BiCo2F9 in P321, trigonal, oxygen dopant on a fluorine site (next to 1 Co), sublattice concentration 1/27 / r2SCAN+rVV10 (remark: not the ground state) / total spin moment per cell: 23 Bohr magnetons / largest on-site spin moment: 3.183 Bohr magnetons
α-MoO3 in Pnma, orthorhombic, lithium dopant on a molybdenum site, with 25% lithium / r2SCAN+rVV10 / total spin moment per cell: 3 Bohr magnetons / largest on-site spin moment: 0.823 Bohr magnetons
ordered Ga2.5Al0.5N2P in R3, rhombohedral, iron dopant on a gallium site (next to 4 N), sublattice concentration 1/10 / DFT-r2SCAN / total spin moment per cell: 5 Bohr magnetons / largest on-site spin moment: 3.874 Bohr magnetons
orthorhombic perovskite YGaO3, barium dopant on an yttrium site, sublattice concentration 1/8 / r2SCAN+rVV10 / total spin moment per cell: 1 Bohr magnetons / largest on-site spin moment: 0.228 Bohr magnetons
CdSe in Fm-3m, cubic, erbium dopant on a cadmium site, sublattice concentration 1/16 / DFT-r2SCAN / total spin moment per cell: 2.705 Bohr magnetons / largest on-site spin moment: 2.607 Bohr magnetons
Be4CoAl in F-43m, Pd substituting for Co, 1 in 8 / DFT (LDA) (remark: doubtful) / total spin moment per cell: 0.000 Bohr magnetons / largest on-site spin moment: 0.000 Bohr magnetons
LaSi2TaO8 in I-4, tetragonal, chlorine dopant on an oxygen site (site 2 of 2), sublattice concentration 1/32 / vdW-DF2 / total spin moment per cell: 1.001 Bohr magnetons / largest on-site spin moment: 0.505 Bohr magnetons
MgZn7S4Se4 in P1, Cu substituting for Zn (site 2 of 7), 1 in 14 / DFT-r2SCAN (remark: doubtful) / total spin moment per cell: 0.308 Bohr magnetons / largest on-site spin moment: 0.114 Bohr magnetons
KTaO3 in Pm-3m, cubic, cobalt dopant on a tantalum site, sublattice concentration 1/8 / DFT-r2SCAN (remark: doubtful: the moment doesn't fit the electron count, so bands are partly filled on this k-mesh) / total spin moment per cell: 3.111 Bohr magnetons / largest on-site spin moment: 1.970 Bohr magnetons
CaFeGaO4 in Cmcm, orthorhombic, neutral oxygen vacancy (4-fold site), 28-atom host supercell / r2SCAN+rVV10 (remark: doubtful: the moment doesn't fit the electron count, so bands are partly filled on this k-mesh) / total spin moment per cell: 1.285 Bohr magnetons / largest on-site spin moment: 3.827 Bohr magnetons
Cs4TeHI in I4mm, neutral Cs vacancy (next to 1 H), 35-atom cell / r2SCAN+D3(BJ)-ATM / total spin moment per cell: 1 Bohr magnetons / largest on-site spin moment: 0.214 Bohr magnetons
Al2S2ClBr in Cm, N substituting for S (site 2 of 2), 1 in 12 / r2SCAN+D3(BJ) / total spin moment per cell: 1 Bohr magnetons / largest on-site spin moment: 0.606 Bohr magnetons
Cd2ZnS3 in Cm, monoclinic, phosphorus dopant on a sulfur site (site 5 of 6), sublattice concentration 1/18 / vdW-DF-cx (remark: doubtful) / total spin moment per cell: 0.493 Bohr magnetons / largest on-site spin moment: 0.200 Bohr magnetons
rhombohedral LaAlO3 in R-3c, rhombohedral, molybdenum dopant on an aluminum site, sublattice concentration 1/8 / BLYP+U / total spin moment per cell: 3 Bohr magnetons / largest on-site spin moment: 1.876 Bohr magnetons
Ga3SiCN3 in Pm, monoclinic, neutral carbon vacancy, 32-atom host supercell / DFT-r2SCAN / total spin moment per cell: 2 Bohr magnetons / largest on-site spin moment: 0.103 Bohr magnetons
BaWO4 in C2/c, monoclinic, niobium dopant on a tungsten site, sublattice concentration 1/4 / DFT-PBEsol (remark: doubtful: it relaxed to a cell whose proportions differ from the given one's by over 8%) / total spin moment per cell: 1 Bohr magnetons / largest on-site spin moment: 0.166 Bohr magnetons